Computed values

formula  space group  method  bulk modulus [GPa]
Mg₃La₂Li₉As₇  P6̄, No. 174  r2SCAN+rVV10  50